Calculated properties

| Compound | Symmetry | Case | Method | Remark | Result |
|---|---|---|---|---|---|
| PtTe5 | P2/m | - | DFT-PBEsol | - | N(E) within ~0.2 eV of EF 0.319 states/eV per atom; GH 24.32 GPa; E_Hill 61.74 GPa; VRH Poisson's ratio 0.270; aggregate compressional wave velocity VP 3.072 km/s; transverse wave speed cT in a polycrystalline solid 1.725 km/s |
| TaCr7 | I4/mmm | - | AM05 | - | N(E) within ~0.2 eV of EF 0.635 states/eV per atom |
| TaNb3V2C3 | P3m1 | - | OFR2 | - | N(E) within ~0.2 eV of EF 0.430 states/eV per atom |
| C15 MgZn2 | Fd-3m | - | DFT (r2SCAN) | - | N(E) within ~0.2 eV of EF 0.208 states/eV per atom; intraband plasma frequency ωp (isotropic average) 6.331 eV; (ρλ)_avg over directions 15.10 10⁻¹⁶ Ω m² |
| Ti2WAu | Ama2 | - | DFT (r2SCAN) | doubtful: the average over energy may be far from the value at the Fermi level itself, and can even change the other way | N(E) within ~0.2 eV of EF 0.659 states/eV per atom |
| Zr4GeC2As | P-6m2 | - | r²SCAN+SOC | - | N(E) within ~0.2 eV of EF 0.356 states/eV per atom |
| TaNbWSi6 | Fmm2 | - | rSCAN | - | N(E) within ~0.2 eV of EF 0.247 states/eV per atom |
| WCu4 | I4/m | - | hybrid DFT (HSE06) | - | N(E) within ~0.2 eV of EF 0.448 states/eV per atom |
| Ta8Ir | I4/mmm | using the V8Ir cell parameters | DFT-PBEsol | - | N(E) within ~0.2 eV of EF 0.486 states/eV per atom |
| LaPtO4 | P-1 | on the lattice of LaNiO4 | DFT-PBEsol | - | N(E) within ~0.2 eV of EF 0.567 states/eV per atom |
| Ga3AsN2 | I-4m2 | - | DFT-PBEsol | - | N(E) within ~0.2 eV of EF 0.104 states/eV per atom |
| Pd5InGe | P4/mmm | - | optB88-vdW | - | N(E) within ~0.2 eV of EF 0.312 states/eV per atom |
| Hf2N | P-3m1 | - | DFT (r2SCAN) | - | N(E) within ~0.2 eV of EF 0.668 states/eV per atom; mean carrier speed at the Fermi energy 3.380 10⁵ m/s; intraband plasma frequency ωp (isotropic average) 4.186 eV; in-plane Drude plasma frequency 4.050 eV; unscreened plasma frequency along c 4.445 eV; (ρλ)_avg over directions 11.91 10⁻¹⁶ Ω m² |
| CoNi2 | I4/mmm | +1% biaxial strain in the (001) plane, other dimensions held | optB88-vdW | - | N(E) within ~0.2 eV of EF 1.082 states/eV per atom; mean carrier speed at the Fermi energy 3.156 10⁵ m/s; spin polarisation of the electronic states near the Fermi level -70.85 %; largest atomic spin magnetic moment 1.703 μ_B; strain energy 2.899 meV/atom; mean in-plane stress (negative in compression) 4.357 GPa |
| Sn2PtS3Te3 | P3m1 | - | hybrid DFT (HSE06) | - | N(E) within ~0.2 eV of EF 0.136 states/eV per atom |
| Au3Ni | P63/mmc | - | vdW-DF-cx | - | N(E) within ~0.2 eV of EF 0.654 states/eV per atom |